DFT results

Crystal; System; Theory; Remark; Result
an isolated pair of neutral Ru and Ir atoms; lowest electronic state found, classical scattering by the repulsive part of the potential, by centre-of-mass energy; scalar-relativistic CCSD(T); not checked against measurements; σm at 100 eV 4.83 Å²
free pair of neutral carbon and strontium atoms; energy: CM frame, scattering: classical, potential: repulsive part, state: lowest found; scalar-relativistic MP2; not checked against measurements; "σm at 100 eV 2.53 Å²; σm at 300 eV 1.45 Å²; σm at 1000 eV 0.655 Å²; σm at 3000 eV 0.280 Å²"
an isolated pair of neutral H and Co atoms; lowest electronic state found, classical scattering by the repulsive part of the potential, by centre-of-mass energy; scalar-relativistic LDA; not checked against measurements; "σm at 100 eV 0.721 Å²; σm at 300 eV 0.344 Å²; σm at 1000 eV 0.122 Å²; σm at 3000 eV 0.0357 Å²"
free pair of neutral cobalt and antimony atoms; energy: CM frame, scattering: classical, potential: repulsive part, state: lowest found; scalar-relativistic PBE0; not checked against measurements; "σm at 100 eV 4.38 Å²; σm at 300 eV 2.78 Å²; σm at 1000 eV 1.49 Å²; σm at 3000 eV 0.794 Å²"
free pair of neutral selenium and antimony atoms; energy: CM frame, scattering: classical, potential: repulsive part, state: lowest found; scalar-relativistic r2SCAN; not checked against measurements; "σm at 100 eV 4.91 Å²; σm at 300 eV 3.10 Å²; σm at 1000 eV 1.73 Å²; σm at 3000 eV 0.904 Å²"
free pair of neutral indium and thallium atoms; energy: CM frame, scattering: classical, potential: repulsive part, state: lowest found; scalar-relativistic CCSD(T); not checked against measurements; "σm at 100 eV 5.88 Å²; σm at 300 eV 3.90 Å²"
free pair of neutral magnesium and copper atoms; energy: CM frame, scattering: classical, potential: repulsive part, state: lowest found; scalar-relativistic r2SCAN; not checked against measurements; "σm at 100 eV 2.81 Å²; σm at 300 eV 1.67 Å²; σm at 1000 eV 0.800 Å²; σm at 3000 eV 0.367 Å²"
free pair of neutral tellurium and barium atoms; energy: CM frame, scattering: classical, potential: repulsive part, state: lowest found; scalar-relativistic LDA; not checked against measurements; "σm at 100 eV 6.43 Å²; σm at 300 eV 3.95 Å²; σm at 1000 eV 2.16 Å²; σm at 3000 eV 1.14 Å²"
free pair of neutral barium and iridium atoms; energy: CM frame, scattering: classical, potential: repulsive part, state: lowest found; scalar-relativistic r2SCAN; not checked against measurements; "σm at 100 eV 5.52 Å²; σm at 300 eV 3.78 Å²; σm at 1000 eV 2.25 Å²; σm at 3000 eV 1.27 Å²"
free pair of neutral hydrogen and strontium atoms; energy: CM frame, scattering: classical, potential: repulsive part, state: lowest found; scalar-relativistic r2SCAN; not checked against measurements; "σm at 100 eV 1.12 Å²; σm at 300 eV 0.479 Å²; σm at 1000 eV 0.156 Å²; σm at 3000 eV 0.0493 Å²"
an isolated pair of neutral Be and Y atoms; lowest electronic state found, classical scattering by the repulsive part of the potential, by centre-of-mass energy; scalar-relativistic Hartree-Fock; not checked against measurements; "σm at 100 eV 2.40 Å²; σm at 300 eV 1.23 Å²; σm at 1000 eV 0.525 Å²; σm at 3000 eV 0.204 Å²"
free pair of neutral phosphorus and bromine atoms; energy: CM frame, scattering: classical, potential: repulsive part, state: lowest found; scalar-relativistic LDA; not checked against measurements; "σm at 100 eV 3.70 Å²; σm at 300 eV 2.12 Å²; σm at 1000 eV 1.04 Å²; σm at 3000 eV 0.489 Å²"
free pair of neutral neon and xenon atoms; energy: CM frame, scattering: classical, potential: repulsive part, state: lowest found; scalar-relativistic MP2; "the same calculation in r2SCAN missed its lab check on noble gases' repulsion below 80 eV; less sure, as one determinant describes the pair poorly"; σm at 3000 eV 0.495 Å²
an isolated pair of neutral Rh and Sb atoms; lowest electronic state found, classical scattering by the repulsive part of the potential, by centre-of-mass energy; scalar-relativistic MP2; "not checked against measurements; far from CCSD(T), as second order isn't enough"; σm at 100 eV 5.29 Å²
free pair of neutral cobalt and platinum atoms; energy: CM frame, scattering: classical, potential: repulsive part, state: lowest found; scalar-relativistic CCSD(T); "not checked against measurements; less sure, as one determinant describes the pair poorly"; σm at 100 eV 4.20 Å²
free pair of neutral nitrogen and chlorine atoms; energy: CM frame, scattering: classical, potential: repulsive part, state: lowest found; scalar-relativistic PBE0; not checked against measurements; "σm at 100 eV 2.01 Å²; σm at 300 eV 1.14 Å²; σm at 1000 eV 0.464 Å²; σm at 3000 eV 0.182 Å²"